Calculated properties

crystal & system & theory & remark & result \\
\hline
amorphous SiO2 with 4.1 OH groups/nm² & O atom (in a molecule with no bond to the surface; bonded to C; accepting 2 H bonds from O) of intact adsorbed hexafluoroacetylacetone (enol), coverage 0.69 per nm² & r2SCAN+rVV10 & one small patch, and a learned potential made the glass; the surface is metastable, as it has a lower form & internuclear distance of the oxygen-carbon bond 1.24 Å; min. accepted H-bond length (H···A, donor O) 1.68 Å; vertical distance above the highest heavy atom of the adsorbate-free surface 0.1 Å \\
bare Mo(110) & O atom (bonded to C and Si, and to Mo of the surface) of intact adsorbed SiMe3(OMe), coverage 0.89 per nm² & r2SCAN+rVV10 & - & internuclear distance of the oxygen-carbon bond 1.44 Å; internuclear distance of the oxygen-silicon bond 1.71 Å; interatomic distance of the O-Mo bond (adsorbate to substrate) 2.32 Å; vertical distance above the highest heavy atom of the adsorbate-free surface 2.4 Å \\
hydroxylated monoclinic HfO2(-111), with 2.3 terminal OH and 2.3 bridging OH per nm² & O atom (bonded to C; accepting an H bond from O; one of 2 alike) of intact adsorbed Mo(CO)6, coverage 0.76 per nm² & r2SCAN+rVV10 & a bond of the surface opens & internuclear distance of the oxygen-carbon bond 1.15 Å; H···A contact length of the accepted hydrogen bond (D = O) 2.09 Å; vertical distance above the highest heavy atom of the adsorbate-free surface 2.3 Å \\
p(2×2) asymmetric-dimer reconstruction of clean Si(100) & O atom (in CO; bonded to C) of reacted W(CO)6 (split into C5O5W (on Si) and CO (on Si)), coverage 0.85 per nm² & r2SCAN+rVV10 & other products may be lower & internuclear distance of the oxygen-carbon bond 1.14 Å; vertical distance above the highest heavy atom of the adsorbate-free surface 1.9 Å \\
amorphous Al2O3 bearing 7.2 fluorine atoms per square nanometer & O atom (bonded to C, and to Al of the surface) of intact adsorbed acetylacetone (enol), coverage 0.90 per nm² & r2SCAN+rVV10 & one small patch, and a learned potential made the glass; the surface is metastable, as it has a lower form & internuclear distance of the oxygen-carbon bond 1.28 Å; interatomic distance of the O-Al bond (adsorbate to substrate) 1.81 Å; vertical distance above the highest heavy atom of the adsorbate-free surface 0.2 Å \\
bare Ru(0001) & O atom (in C4O4W; bonded to C, and to Ru of the surface; one of 2 alike) of the adsorbed product of the step W(CO)5* → W(CO)4* + CO* (earlier: W(CO)6 dissociates at its bond to CO), coverage 0.99 per nm² & r2SCAN+rVV10 & the product may have lower forms & internuclear distance of the oxygen-carbon bond 1.23 Å; interatomic distance of the O-Ru bond (adsorbate to substrate) 2.20 Å; vertical distance above the highest heavy atom of the adsorbate-free surface 2.2 Å \\